Task: estimate the DFT-r2SCAN result for an O atom (bonded to 3 In and 1 Zn; 3.86 Å from the defect) at interstitial H (charge +1; as a hydroxyl; nearest metals Zn at 2.4 Å, Zn at 2.5 Å, Ga at 2.6 Å, In at 2.8 Å and Zn at 2.8 Å) in InGaZnO4 (amorphous, quench rate = 270 K/ps) (remark: not checked against measurements; a learned potential made the glass; includes a lasting rearrangement of the glass; without the cell's charged background, about 0.2 eV higher per unit of positive charge; with the core hole its sign may differ).
Answer: O 1s binding energy shift without final-state effects, relative to the O average in the defect-free film -0.17 eV and initial-state O 1s core-level binding energy shift relative to the same atom in the defect-free structure -0.11 eV